Crystal, Symmetry, System, Functional, Ionization energy [eV]
CuPt-ordered Ga2AsP, R3m, (11-20) facet, r2SCAN+rVV10, 5.32